DFT results

AlH2(Me-amd)/Ru(0001) (Me-amd: N,N'-dimethylacetamidinate) was studied in detailed balance with unit sticking on optB88-vdW//rev-vdW-DF2 (remark: the same calculation in rev-vdW-DF2 missed its lab check on binding energies; some starts fell apart, so it may be short-lived), where its log10 of the rate constant for desorption in s⁻¹ at 200 °C equals -19.2, its log10 of the rate constant for desorption in s⁻¹ at 300 °C equals -12.8 and its log10 of the rate constant for desorption in s⁻¹ at 400 °C equals -8.4.

Within HSE06, HfO2 (polar orthorhombic Pca2₁) doped with Ba on 3.12% of the cation sublattice and charge-balanced by vacancies on 1.56% of O sites (σ = 0, Hf31BaO63 SQS (one configuration), monodomain, direction 1 = longest axis, direction 3 = +P defined from the fluorite structure) (remark: not checked against measurements) is found to have a d33 of -1.6 pm/V, a d31 of -4.2 pm/V, a d32 of -2.2 pm/V, a d15 of -4.3 pm/V, a d24 of 4.7 pm/V and an effective piezoelectric coefficient d33,f of a clamped film along c of -3.40 pm/V.

the gas-phase dissociative electron attachment e⁻ + GeMe2(vinyl) → GeMe2⁻ + C2H3 was studied in ωB97M-V//ωB97X-D3(BJ) (remark: not checked against measurements), where its thermochemical onset at 0 K equals 1.93 eV.

Within B2GP-PLYP-D3(BJ)//ωB97X-D3(BJ), the gas-phase dissociation ScCl2(NEtMe) → ScCl(NEtMe) + Cl (remark: not checked against measurements) is found to have a bond dissociation energy (BDE) at 0 K of 5.41 eV.